First-principles data

LDA gives AsBe₂Na₂Sb [#187] a me* of 0.44 m_e.

GGA-PBEsol predicts that S₃SnSr [#62] has a me* of 0.66 m_e.

GGA-PBE predicts that Na2BaMgPNO8 [P3] (+2.4% uniaxial strain along [11-20]) has a me* of 0.62 m_e.

TPSS predicts that a 2D slab of CrGeTe₃ (+3.6% in-plane biaxial strain) has a me* of 0.61 m_e.

PW91 predicts that S₈Sn₃Zr [#166] has a me* of 0.47 m_e.

GFN1-xTB (tight binding) predicts that B₄N₃P [#166] (+1.5% shear deformation between [11̄00] and [112̄0]) has a me* of 1.03 m_e.

r²SCAN predicts that PtS₆Sn₂ [#164] has a me* of 0.42 m_e.

GGA-PBE gives Mg3ZnO4 [R-3m] (-3% biaxial strain in the (0001) plane) a me* of 0.35 m_e.